Relaxed structures from a DFT study of interstitial H in a stack of monoclinic HfO2(010) between TiN(001) electrodes with 3.7 more O per nm²

They can include metastable forms and reference structures, such as a clean host or a free molecule. Learned potentials proposed many of the starting structures, and made any amorphous part.

A periodic cell (HHf56N60O120Ti60), relaxed in r2SCAN:
297
Lattice="10.59 0 0 3.6134 10.0883 0 -0.6001 1.0899 30.2853" pbc="T T T"
N 4.672 1.21 0.087
N 11.14 2.062 0.114
N 7.024 2.878 0.096
N 2.93 3.75 0.063
N 9.389 4.539 0.121
N 11.793 6.201 0.091
N 7.657 7.086 0.098
N 3.527 7.955 0.085
N 10.011 8.742 0.129
N 5.92 9.66 0.066
N 5.302 5.431 0.166
Ti 8.771 0.352 2.137
N 6.722 0.781 2.113
N 2.605 1.636 2.123
N 9.085 2.455 2.126
N 4.971 3.302 2.121
N 11.457 4.143 2.131
N 3.236 5.838 2.133
N 9.709 6.65 2.124
N 5.599 7.532 2.115
N 12.069 8.339 2.121
N 7.966 9.193 2.14
N 3.848 10.041 2.111
Ti 4.675 1.189 2.171
Ti 11.137 2.057 2.153
Ti 7.023 2.892 2.183
Ti 2.916 3.734 2.176
Ti 9.396 4.546 2.185
N 7.34 4.984 2.152
Ti 5.297 5.42 2.203
Ti 11.767 6.23 2.188
Ti 7.651 7.092 2.195
Ti 3.543 7.945 2.181
Ti 10.007 8.757 2.182
Ti 5.911 9.637 2.17
Ti 4.969 3.298 4.248
Ti 5.595 7.527 4.243
Ti 12.069 8.359 4.249
N 8.772 0.362 4.268
Ti 6.722 0.776 4.268
N 4.66 1.204 4.271
Ti 2.597 1.633 4.279
N 11.138 2.048 4.28
Ti 9.088 2.45 4.273
N 7.027 2.88 4.277
N 2.916 3.731 4.269
Ti 11.456 4.137 4.301
N 9.395 4.558 4.275
Ti 7.337 4.971 4.301
N 5.285 5.41 4.274
Ti 3.231 5.839 4.286
N 11.762 6.248 4.271
Ti 9.701 6.66 4.264
N 7.649 7.087 4.265
N 3.538 7.939 4.271
N 10.017 8.766 4.274
Ti 7.966 9.198 4.293
N 5.906 9.618 4.266
Ti 3.845 10.047 4.279
Ti 5.286 5.401 6.343
Ti 7.637 7.078 6.337
Ti 8.771 0.353 6.391
N 6.713 0.772 6.423
Ti 4.646 1.219 6.37
N 2.599 1.628 6.429
Ti 0.548 2.056 6.414
N 9.083 2.457 6.436
Ti 7.019 2.86 6.373
N 4.968 3.303 6.402
Ti 2.927 3.735 6.36
N 11.454 4.157 6.426
Ti 9.388 4.554 6.363
N 7.335 4.965 6.428
N 3.226 5.848 6.415
Ti 11.752 6.265 6.355
N 9.697 6.66 6.411
N 5.593 7.514 6.393
Ti 3.541 7.957 6.364
N 12.069 8.354 6.423
Ti 10.015 8.762 6.366
N 7.963 9.194 6.421
Ti 5.913 9.607 6.36
N 3.849 10.044 6.421
N 8.768 0.349 8.428
N 2.924 3.755 8.417
N 5.278 5.408 8.438
N 11.728 6.29 8.448
N 7.631 7.066 8.379
N 5.913 9.621 8.442
N 4.649 1.197 8.453
N 7.01 2.835 8.491
Ti 11.487 4.244 8.546
N 9.403 4.546 8.457
Ti 3.264 5.898 8.525
N 3.552 7.965 8.464
N 10.006 8.745 8.499
Ti 6.733 0.796 8.567
Ti 2.589 1.593 8.55
N 0.555 2.083 8.636
Ti 9.117 2.478 8.585
Ti 7.301 4.915 8.567
Ti 9.643 6.615 8.555
Ti 5.692 7.488 8.617
Ti 7.973 9.225 8.558
Ti 3.83 9.979 8.559
Ti 4.887 3.316 8.656
Ti 11.992 8.328 8.658
O 3.169 6.282 10.43
O 9.283 6.651 10.447
O 5.768 7.544 10.432
O 4.876 3.256 10.461
O 11.762 4.26 10.523
O 7.33 4.551 10.477
O 8.157 9.281 10.514
O 3.638 9.925 10.549
O 6.959 0.776 10.583
O 2.402 1.526 10.607
O 9.19 2.241 10.583
O 11.821 8.522 10.609
Hf 0.609 2.411 11.107
Hf 6.529 2.709 11.349
Hf 4.102 7.958 11.325
Hf 9.829 8.378 11.384
Hf 12.413 10.416 11.618
Hf 7.149 10.487 11.885
Hf 2.544 5.166 11.974
Hf 8.122 5.63 11.962
O 5.158 1.478 12.476
O 10.419 1.402 12.695
O 4.159 6.49 12.706
O 5.672 9.084 12.713
O 9.623 6.794 12.802
O 6.541 4.073 12.93
O 2.996 8.99 12.921
O 11.01 9.241 12.929
O 7.73 1.679 13.021
O 1.168 3.844 12.986
O 9.11 4.263 13.032
O 8.378 9.131 13.049
O 3.79 4.04 13.073
O 12.212 6.445 13.206
O 6.904 6.578 13.205
O 2.539 1.383 13.403
Hf 4.47 10.236 13.919
Hf 5.252 5.392 13.96
Hf 10.576 5.422 14.009
Hf 9.73 10.517 13.991
H 10.791 2.389 14.227
Hf 7.869 3.241 14.44
Hf 7.065 8.201 14.431
Hf 12.323 8.189 14.427
Hf 2.625 3.142 14.46
O 0.701 2.091 15.017
O 6.15 2.14 15.107
O 5.352 7.138 15.128
O 10.699 7.11 15.22
O 3.174 9.536 15.445
O 4.036 4.537 15.53
O 9.318 4.555 15.53
O 5.825 9.581 15.517
O 8.488 9.617 15.519
O 11.132 9.609 15.528
O 1.362 4.483 15.586
O 6.673 4.577 15.563
O 8.783 2.104 15.886
O 2.701 7.098 15.868
O 7.997 7.142 15.875
O 3.452 2.098 15.985
Hf 5.235 3.163 16.621
Hf 4.398 8.165 16.585
Hf 9.707 8.213 16.597
Hf 10.478 3.213 16.687
Hf 2.644 5.41 17.039
Hf 7.928 5.444 17.043
Hf 7.108 10.443 17.043
Hf 12.397 10.471 17.014
O -0.041 1.421 17.646
O 5.225 1.419 17.704
O 4.36 6.47 17.726
O 9.646 6.485 17.739
O 1.2 4.04 18.108
O 6.506 4.037 18.081
O 3.022 9.083 18.131
O 5.673 9.069 18.054
O 10.973 9.085 18.064
O 3.854 4.024 18.162
O 9.15 4.027 18.15
O 8.326 9.062 18.155
O 2.584 1.411 18.545
O 7.887 1.434 18.512
O 1.719 6.484 18.506
O 7.001 6.487 18.504
Hf 5.283 5.416 19.206
Hf 10.582 5.447 19.22
Hf 4.455 10.457 19.182
Hf 9.751 10.462 19.195
Hf 2.575 3.155 19.636
Hf 7.869 3.16 19.645
Hf 7.041 8.209 19.629
Hf 12.342 8.213 19.628
O 0.831 2.102 20.289
O 6.141 2.111 20.294
O 5.319 7.138 20.32
O 10.618 7.157 20.322
O 4.002 4.553 20.668
O 9.301 4.556 20.668
O 3.176 9.59 20.654
O 5.808 9.587 20.729
O 8.46 9.602 20.654
O 11.113 9.6 20.739
O 1.351 4.541 20.762
O 6.652 4.549 20.753
O 3.477 2.113 21.113
O 8.809 2.108 21.094
O 2.674 7.134 21.083
O 7.974 7.143 21.079
Hf 5.209 3.17 21.79
Hf 10.516 3.159 21.791
Hf 4.373 8.193 21.779
Hf 9.673 8.213 21.794
Hf 2.617 5.414 22.238
Hf 7.918 5.451 22.237
Hf 7.066 10.464 22.213
Hf 12.381 10.479 22.225
O 5.165 1.45 22.879
O -0.1 1.457 22.95
O 4.316 6.488 22.955
O 9.616 6.512 22.955
O 1.195 4.008 23.294
O 3.832 4.008 23.304
O 6.482 4.055 23.287
O 9.15 4.065 23.328
O 2.992 9.083 23.297
O 5.631 9.057 23.257
O 8.28 9.082 23.263
O 10.955 9.075 23.266
O 7.831 1.492 23.616
O 1.627 6.505 23.611
O 2.515 1.398 23.709
O 6.954 6.506 23.655
Hf 9.747 10.485 24.326
Hf 5.275 5.417 24.379
Hf 10.589 5.415 24.388
Hf 4.414 10.393 24.389
Hf 2.605 3.096 24.828
Hf 7.892 3.199 24.808
Hf 7.076 8.242 24.833
Hf 12.339 8.2 24.821
O 6.191 2.093 25.459
O 5.457 7.021 25.633
O 10.727 7.142 25.631
O 8.55 9.549 25.726
O 0.994 1.839 25.82
O 3.983 4.467 25.776
O 3.214 9.344 25.813
O 1.34 4.361 25.896
O 9.361 4.568 25.865
O 5.779 9.534 25.878
O 11.16 9.749 25.876
O 2.738 6.811 26.008
O 8.182 7.099 26.047
O 8.919 2.103 26.13
O 6.694 4.476 26.074
O 3.576 2.039 26.341
Hf 9.759 8.399 26.841
Hf 5.207 3.114 26.936
Hf 4.229 7.981 26.857
Hf 10.499 3.178 27.198
Hf 2.532 5.24 27.407
Hf 8.123 5.583 27.358
Hf 5.846 10.89 27.451
Hf 8.086 1.011 27.606
O 10.05 1.253 28.249
O 6.357 1.972 28.212
O 11.169 5.067 28.223
O 1.74 2.678 28.259
O 8.723 3.751 28.287
O 4.168 4.299 28.313
O 5.019 9.057 28.348
O 11.135 9.282 28.316
O 6.529 6.031 28.384
O 3.068 6.954 28.378
O 9.111 7.254 28.37
O 7.483 10.331 28.366
Ti 10.942 5.259 30.136
N 8.16 1.422 30.237
Ti 6.638 6.099 30.191
Ti 7.457 10.27 30.171
Ti 3.191 11.112 30.222
Ti 6.148 1.909 30.265
Ti 1.981 2.689 30.252
Ti 8.507 3.626 30.254
Ti 4.356 4.356 30.267
Ti 2.695 6.975 30.267
Ti 9.068 7.665 30.258
Ti 5.032 8.683 30.253
Ti 11.428 9.343 30.273

A periodic cell (HHf56N60O120Ti60), relaxed in r2SCAN:
297
Lattice="10.59 0 0 3.6134 10.0883 0 -0.6001 1.0899 30.2853" pbc="T T T"
N 4.693 1.198 0.079
N 11.155 2.053 0.102
N 7.038 2.868 0.091
N 2.945 3.741 0.061
N 9.408 4.529 0.12
N 11.81 6.192 0.088
N 7.675 7.075 0.093
N 3.542 7.946 0.076
N 10.028 8.732 0.12
N 5.937 9.65 0.058
N 5.32 5.419 0.163
Ti 8.791 0.338 2.131
N 6.744 0.769 2.108
N 2.626 1.623 2.109
Ti 11.158 2.043 2.149
N 9.103 2.444 2.116
N 4.991 3.291 2.115
N 11.476 4.132 2.123
N 3.256 5.827 2.126
N 9.728 6.639 2.122
N 5.619 7.52 2.107
N 12.088 8.327 2.118
N 7.987 9.181 2.134
N 3.867 10.028 2.101
Ti 4.693 1.176 2.163
Ti 7.044 2.88 2.177
Ti 2.936 3.724 2.171
Ti 9.414 4.537 2.18
N 7.36 4.972 2.15
Ti 5.318 5.406 2.198
Ti 11.786 6.219 2.184
Ti 7.671 7.082 2.188
Ti 3.562 7.936 2.171
Ti 10.029 8.745 2.172
Ti 5.931 9.623 2.158
Ti 9.111 2.436 4.249
Ti 4.993 3.287 4.248
Ti 5.621 7.511 4.231
N 8.795 0.348 4.262
Ti 6.746 0.761 4.265
N 4.683 1.192 4.26
Ti 2.623 1.617 4.252
N 11.16 2.033 4.262
N 7.052 2.866 4.269
N 2.939 3.718 4.257
Ti 11.477 4.127 4.296
N 9.419 4.545 4.271
Ti 7.362 4.959 4.304
N 5.308 5.397 4.27
Ti 3.254 5.825 4.27
N 11.784 6.234 4.267
Ti 9.724 6.648 4.258
N 7.673 7.074 4.261
N 3.561 7.925 4.259
Ti 12.088 8.346 4.256
N 10.04 8.754 4.268
Ti 7.989 9.184 4.291
N 5.93 9.602 4.252
Ti 3.866 10.029 4.278
Ti 2.946 3.728 6.341
Ti 5.307 5.395 6.341
Ti 7.664 7.06 6.337
Ti 3.571 7.921 6.349
Ti 5.938 9.585 6.348
Ti 8.795 0.35 6.389
N 6.741 0.762 6.416
Ti 4.678 1.206 6.354
N 2.625 1.611 6.408
Ti 0.575 2.044 6.378
N 9.114 2.441 6.428
Ti 7.055 2.849 6.364
N 4.993 3.292 6.397
N 11.48 4.143 6.419
Ti 9.421 4.531 6.361
N 7.362 4.951 6.425
N 3.249 5.83 6.413
Ti 11.778 6.245 6.354
N 9.723 6.643 6.414
N 5.623 7.496 6.386
N 12.09 8.341 6.421
Ti 10.034 8.751 6.369
N 7.987 9.181 6.412
N 3.875 10.02 6.403
N 4.672 1.194 8.436
N 2.945 3.734 8.401
N 5.303 5.397 8.442
N 7.663 7.053 8.374
N 3.582 7.934 8.408
N 5.94 9.595 8.438
N 8.8 0.339 8.475
Ti 6.768 0.823 8.545
Ti 2.596 1.576 8.542
N 0.598 2.043 8.487
N 7.05 2.831 8.464
Ti 11.533 4.213 8.547
N 9.438 4.522 8.473
Ti 7.334 4.873 8.544
N 11.758 6.268 8.459
N 10.019 8.742 8.48
Ti 8.005 9.231 8.529
Ti 3.873 9.936 8.506
Ti 9.207 2.456 8.629
Ti 4.889 3.305 8.606
Ti 3.294 5.913 8.56
Ti 9.66 6.592 8.565
Ti 5.735 7.466 8.634
Ti 11.995 8.306 8.595
O 4.833 3.242 10.44
O 2.395 1.496 10.548
O 1.258 4.232 10.533
O 7.334 4.507 10.5
O 3.252 6.348 10.465
O 9.28 6.651 10.467
O 5.87 7.506 10.46
O 8.177 9.337 10.532
O 3.678 9.782 10.533
O 7.002 0.895 10.585
O 9.444 2.203 10.572
O 11.742 8.511 10.589
Hf 0.778 2.474 11.41
Hf 6.439 2.763 11.371
Hf 9.8 8.383 11.425
Hf 12.468 10.319 11.389
Hf 4.279 7.995 11.468
Hf 7.158 10.514 11.89
Hf 2.519 5.264 11.987
Hf 8.058 5.673 11.955
O 5.151 1.508 12.556
O 10.204 1.428 12.79
O 4.093 6.533 12.816
O 9.526 6.857 12.845
O 5.665 9.173 12.768
O 2.989 9.026 12.935
O 10.989 9.32 12.916
O 1.083 3.942 12.993
O 6.478 4.087 12.98
O 2.269 1.598 13.11
H 8.856 1.743 13.078
O 7.813 1.786 13.061
O 3.707 4.087 13.086
O 9.038 4.336 13.063
O 8.33 9.18 13.086
O 12.124 6.525 13.18
O 6.82 6.605 13.196
Hf 5.191 5.389 14.009
Hf 10.522 5.475 14.028
Hf 4.4 10.393 14.017
Hf 9.712 10.504 14.073
Hf 12.315 8.235 14.418
Hf 2.516 3.163 14.504
Hf 7.842 3.363 14.533
Hf 7.033 8.196 14.458
O 6.195 2.158 15.145
O 0.875 2.027 15.222
O 5.342 7.136 15.176
O 10.681 7.154 15.233
O 3.148 9.572 15.485
O 5.828 9.594 15.507
O 8.488 9.62 15.543
O 11.116 9.64 15.531
O 3.99 4.538 15.558
O 1.332 4.557 15.563
O 6.626 4.628 15.61
O 9.293 4.589 15.567
O 3.543 2.05 15.855
O 8.798 2.113 15.857
O 2.684 7.122 15.854
O 7.988 7.146 15.887
Hf 5.204 3.169 16.632
Hf 10.505 3.154 16.609
Hf 4.371 8.182 16.598
Hf 9.688 8.218 16.623
Hf 2.61 5.438 17.048
Hf 7.077 10.465 17.046
Hf 12.365 10.495 17.046
Hf 7.917 5.463 17.099
O 5.164 1.45 17.741
O 10.443 1.454 17.747
O 4.316 6.494 17.749
O 9.611 6.517 17.776
O 1.18 4.047 18.084
O 6.478 4.053 18.101
O 2.985 9.09 18.142
O 5.638 9.09 18.06
O 10.942 9.106 18.076
O 3.826 4.036 18.159
O 9.123 4.051 18.174
O 8.285 9.087 18.16
O 2.518 1.452 18.49
O 7.814 1.466 18.495
O 6.961 6.512 18.516
O 12.267 6.501 18.502
Hf 5.253 5.428 19.215
Hf 10.558 5.428 19.217
Hf 4.418 10.468 19.192
Hf 9.717 10.481 19.208
Hf 2.55 3.166 19.635
Hf 7.014 8.226 19.643
Hf 12.311 8.214 19.641
Hf 7.853 3.177 19.651
O 0.835 2.101 20.32
O 6.13 2.116 20.319
O 5.298 7.149 20.334
O 10.598 7.152 20.333
O 3.98 4.561 20.672
O 9.284 4.562 20.689
O 3.152 9.594 20.665
O 5.787 9.601 20.733
O 8.438 9.607 20.664
O 11.088 9.606 20.742
O 1.333 4.548 20.755
O 6.631 4.562 20.758
O 3.473 2.111 21.091
O 8.803 2.104 21.081
O 2.656 7.136 21.086
O 7.952 7.15 21.082
Hf 5.191 3.178 21.793
Hf 10.499 3.161 21.797
Hf 4.352 8.201 21.788
Hf 9.654 8.213 21.795
Hf 2.597 5.419 22.241
Hf 7.9 5.456 22.242
Hf 7.046 10.474 22.216
Hf 12.362 10.484 22.227
O 5.136 1.462 22.891
O -0.129 1.465 22.964
O 4.294 6.493 22.963
O 9.594 6.52 22.966
O 1.179 4.017 23.293
O 3.813 4.014 23.307
O 6.466 4.061 23.291
O 9.133 4.07 23.333
O 2.972 9.089 23.303
O 5.612 9.064 23.261
O 8.26 9.09 23.265
O 10.937 9.079 23.268
O 7.806 1.5 23.608
O 1.609 6.513 23.612
O 2.489 1.409 23.701
O 6.934 6.514 23.659
Hf 9.728 10.488 24.323
Hf 5.261 5.423 24.382
Hf 10.576 5.421 24.389
Hf 4.396 10.399 24.393
Hf 2.596 3.097 24.83
Hf 7.881 3.199 24.808
Hf 7.063 8.246 24.835
Hf 12.325 8.205 24.824
O 6.181 2.096 25.455
O 5.446 7.022 25.64
O 10.715 7.147 25.636
O 8.536 9.552 25.726
O 0.99 1.842 25.823
O 3.977 4.467 25.782
O 3.197 9.352 25.82
O 1.336 4.364 25.894
O 9.358 4.568 25.867
O 5.765 9.538 25.876
O 11.145 9.756 25.876
O 2.728 6.815 26.007
O 8.919 2.102 26.124
O 6.69 4.474 26.077
O 8.17 7.104 26.05
O 3.574 2.036 26.337
Hf 9.746 8.403 26.843
Hf 5.208 3.106 26.937
Hf 4.218 7.987 26.857
Hf 10.502 3.177 27.195
Hf 2.539 5.239 27.401
Hf 8.126 5.579 27.353
Hf 5.848 10.888 27.453
Hf 8.094 1.001 27.595
O 10.062 1.245 28.24
O 6.368 1.962 28.205
O 11.178 5.065 28.221
O 1.749 2.678 28.255
O 8.732 3.748 28.285
O 4.176 4.295 28.314
O 5.03 9.049 28.346
O 11.148 9.27 28.31
O 6.537 6.02 28.387
O 3.081 6.947 28.377
O 9.119 7.243 28.368
O 7.492 10.322 28.355
Ti 10.955 5.25 30.125
N 8.177 1.407 30.234
Ti 6.655 6.089 30.188
Ti 7.474 10.26 30.161
Ti 3.207 11.099 30.206
Ti 6.164 1.898 30.261
Ti 1.995 2.685 30.25
Ti 8.527 3.615 30.254
Ti 4.377 4.345 30.257
Ti 2.71 6.961 30.268
Ti 9.086 7.653 30.259
Ti 5.05 8.669 30.25
Ti 11.447 9.333 30.261

A periodic cell (HHf56N60O120Ti60), relaxed in HSE06:
297
Lattice="10.59 0 0 3.6134 10.0883 0 -0.6001 1.0899 30.2853" pbc="T T T"
Ti 6.74 0.842 0.009
Ti 2.545 1.559 0
Ti 9.092 2.558 0.014
Ti 4.928 3.255 0.038
Ti 3.292 5.907 0.005
Ti 9.646 6.558 0.012
Ti 5.628 7.62 -0.003
N 8.731 0.349 0.085
N 4.654 1.21 0.142
N 11.128 2.057 0.147
N 7.008 2.88 0.133
N 2.916 3.752 0.096
N 11.78 6.208 0.111
N 7.642 7.085 0.118
N 3.502 7.976 0.101
N 5.881 9.662 0.127
N 9.38 4.539 0.151
N 5.285 5.436 0.187
N 10 8.75 0.166
N 6.705 0.785 2.121
N 2.587 1.636 2.121
N 9.072 2.465 2.126
N 4.949 3.311 2.122
N 11.445 4.145 2.132
N 3.22 5.847 2.122
N 9.695 6.65 2.118
N 5.58 7.537 2.104
N 12.053 8.336 2.116
N 7.952 9.19 2.142
N 3.824 10.045 2.119
Ti 8.765 0.35 2.196
Ti 4.649 1.183 2.213
Ti 11.119 2.051 2.183
Ti 7.008 2.906 2.22
Ti 2.895 3.743 2.203
Ti 9.391 4.555 2.217
N 7.321 4.989 2.15
Ti 5.278 5.438 2.224
Ti 11.76 6.236 2.211
Ti 7.633 7.093 2.219
Ti 3.517 7.957 2.209
Ti 9.996 8.748 2.223
Ti 5.881 9.633 2.209
Ti 4.949 3.297 4.235
Ti 9.684 6.657 4.25
Ti 5.582 7.527 4.226
Ti 12.05 8.37 4.247
N 8.752 0.366 4.269
Ti 6.706 0.786 4.289
N 4.645 1.203 4.259
Ti 2.583 1.644 4.279
N 11.121 2.05 4.271
Ti 9.071 2.445 4.252
N 7.011 2.882 4.275
N 2.902 3.733 4.268
Ti 11.442 4.122 4.319
N 9.377 4.559 4.271
Ti 7.313 4.965 4.299
N 5.269 5.412 4.27
Ti 3.218 5.83 4.268
N 11.744 6.248 4.262
N 7.634 7.085 4.261
N 3.522 7.942 4.261
N 10 8.766 4.271
Ti 7.958 9.202 4.277
N 5.891 9.617 4.258
Ti 3.826 10.063 4.316
Ti 8.743 0.346 6.343
Ti 4.638 1.203 6.315
Ti 6.996 2.886 6.321
Ti 2.921 3.765 6.331
Ti 9.375 4.571 6.322
Ti 5.268 5.43 6.31
Ti 11.741 6.26 6.322
Ti 7.621 7.074 6.301
Ti 3.522 7.937 6.314
Ti 9.99 8.736 6.314
Ti 5.906 9.566 6.304
N 6.697 0.771 6.417
N 2.59 1.623 6.413
Ti 0.541 2.066 6.382
N 9.067 2.46 6.431
N 4.955 3.309 6.388
N 11.445 4.165 6.418
N 7.313 4.973 6.423
N 3.21 5.856 6.416
N 9.683 6.655 6.408
N 5.575 7.51 6.385
N 12.047 8.351 6.42
N 7.953 9.181 6.411
N 3.831 10.035 6.413
N 8.754 0.344 8.381
N 4.639 1.183 8.404
N 7.002 2.848 8.425
N 2.923 3.773 8.361
N 9.387 4.543 8.418
N 5.258 5.424 8.418
N 11.716 6.287 8.435
N 7.617 7.068 8.357
N 3.521 7.98 8.409
N 9.987 8.738 8.438
N 5.91 9.612 8.377
Ti 6.698 0.796 8.506
Ti 2.667 1.498 8.457
Ti 9.023 2.517 8.541
Ti 11.498 4.27 8.477
Ti 7.287 4.932 8.54
Ti 9.621 6.608 8.543
Ti 7.982 9.187 8.542
Ti 3.782 9.948 8.461
N 0.553 2.076 8.576
Ti 4.877 3.358 8.598
Ti 3.255 5.936 8.56
Ti 5.675 7.497 8.595
Ti 11.96 8.326 8.616
O 4.862 3.238 10.394
O 3.174 6.346 10.436
O 9.286 6.622 10.431
O 5.728 7.623 10.395
O 6.92 0.836 10.522
O 2.491 1.419 10.483
O 9.15 2.227 10.476
O 1.212 4.144 10.497
O 7.309 4.552 10.454
O 8.174 9.268 10.491
O 3.63 9.995 10.531
O 11.759 8.569 10.568
Hf 0.654 2.245 10.707
Hf 6.474 2.722 11.346
Hf 4.153 8.05 11.428
Hf 9.797 8.337 11.413
Hf 12.336 10.429 11.53
Hf 7.16 10.478 11.891
Hf 2.521 5.212 11.989
Hf 8.116 5.581 11.972
O 5.162 1.483 12.485
O 10.44 1.598 12.606
O 5.639 9.153 12.732
O 4.13 6.558 12.756
O 9.572 6.783 12.812
O 6.558 4.089 12.929
O 2.984 9.188 12.934
O 10.984 9.256 12.901
O 7.752 1.688 12.988
H 10.203 2.47 12.966
O 8.363 9.138 13.04
O 1.194 4.031 13.098
O 3.784 4.098 13.066
O 9.133 4.233 13.05
O 6.883 6.587 13.168
O 12.179 6.565 13.156
O 2.543 1.454 13.338
Hf 5.245 5.401 13.966
Hf 10.595 5.453 14.042
Hf 4.502 10.415 14.03
Hf 9.741 10.521 13.999
Hf 7.07 8.182 14.437
Hf 12.351 8.235 14.419
Hf 2.576 3.171 14.479
Hf 7.882 3.241 14.461
O 0.855 2.067 15.146
O 6.196 2.135 15.117
O 5.388 7.127 15.152
O 10.733 7.156 15.225
O 4.042 4.546 15.537
O 9.327 4.549 15.543
O 3.206 9.564 15.48
O 5.85 9.581 15.501
O 8.506 9.61 15.514
O 11.152 9.633 15.519
O 1.367 4.548 15.631
O 6.682 4.573 15.567
O 3.537 2.098 15.95
O 8.828 2.087 15.863
O 2.729 7.122 15.856
O 8.03 7.136 15.865
Hf 5.244 3.168 16.616
Hf 10.54 3.158 16.614
Hf 4.412 8.171 16.59
Hf 9.72 8.218 16.602
Hf 2.658 5.429 17.049
Hf 7.13 10.469 17.039
Hf 12.412 10.479 17.035
Hf 7.958 5.436 17.053
O 5.224 1.437 17.732
O 10.502 1.437 17.73
O 4.364 6.489 17.748
O 9.651 6.5 17.75
O 1.22 4.031 18.119
O 6.52 4.047 18.095
O 3.033 9.081 18.143
O 5.687 9.087 18.055
O 10.984 9.099 18.069
O 3.873 4.041 18.168
O 9.162 4.044 18.166
O 8.335 9.084 18.16
O 2.575 1.428 18.524
O 7.866 1.448 18.508
O 7.009 6.493 18.504
O 12.303 6.488 18.504
Hf 5.302 5.423 19.208
Hf 10.594 5.427 19.206
Hf 4.467 10.462 19.19
Hf 9.764 10.472 19.204
Hf 2.592 3.155 19.636
Hf 7.891 3.164 19.644
Hf 7.056 8.209 19.629
Hf 12.351 8.205 19.633
O 0.885 2.085 20.337
O 6.18 2.098 20.34
O 5.348 7.138 20.334
O 10.641 7.143 20.334
O 4.027 4.543 20.681
O 9.324 4.546 20.689
O 3.191 9.585 20.667
O 5.832 9.58 20.738
O 8.483 9.595 20.674
O 11.131 9.588 20.747
O 1.372 4.531 20.77
O 6.672 4.541 20.773
O 3.529 2.1 21.108
O 8.848 2.1 21.087
O 2.703 7.128 21.081
O 7.999 7.139 21.084
Hf 5.228 3.163 21.803
Hf 10.538 3.15 21.798
Hf 4.392 8.195 21.781
Hf 9.692 8.2 21.793
Hf 2.636 5.414 22.233
Hf 7.941 5.449 22.24
Hf 7.086 10.466 22.225
Hf 12.395 10.486 22.23
O -0.113 1.462 22.984
O 5.146 1.486 22.981
O 4.322 6.497 22.968
O 9.623 6.512 22.979
O 1.21 4.007 23.312
O 3.842 4.025 23.318
O 6.493 4.043 23.325
O 9.167 4.07 23.344
O 3.003 9.086 23.296
O 5.65 9.064 23.264
O 8.302 9.091 23.277
O 10.965 9.085 23.275
O 7.809 1.507 23.616
O 1.635 6.493 23.613
O 2.505 1.408 23.701
O 6.96 6.5 23.659
Hf 9.778 10.469 24.343
Hf 5.284 5.427 24.385
Hf 10.602 5.407 24.405
Hf 4.433 10.392 24.395
Hf 2.614 3.097 24.829
Hf 7.931 3.207 24.822
Hf 7.103 8.221 24.834
Hf 12.377 8.172 24.815
O 6.416 1.942 25.725
O 5.483 7.013 25.658
O 10.768 7.11 25.654
O 8.587 9.52 25.745
O 1.058 1.813 25.85
O 4.002 4.461 25.793
O 3.253 9.318 25.802
O 1.355 4.337 25.925
O 9.365 4.57 25.89
O 5.814 9.508 25.875
O 11.2 9.678 25.861
O 2.779 6.805 26.02
O 9.033 2.102 26.082
O 6.691 4.445 26.07
O 8.204 7.085 26.063
O 3.655 2.034 26.315
Hf 4.258 7.988 26.881
Hf 9.775 8.352 26.855
Hf 5.22 3.151 26.973
Hf 10.497 3.144 27.234
Hf 7.938 1.044 27.429
Hf 2.542 5.259 27.416
Hf 8.129 5.581 27.397
Hf 5.946 10.873 27.416
O 9.862 1.263 28.284
O 6.334 2.026 28.314
O 1.7 2.567 28.303
O 8.726 3.774 28.316
O 4.135 4.27 28.343
O 11.203 5.04 28.258
O 11.071 9.361 28.329
O 6.528 5.998 28.419
O 3.069 6.967 28.4
O 9.117 7.232 28.393
O 5.022 9.106 28.361
O 7.52 10.349 28.43
Ti 10.958 5.268 30.153
Ti 6.604 6.101 30.226
Ti 7.47 10.27 30.232
Ti 3.129 11.098 30.17
Ti 11.384 9.367 30.278
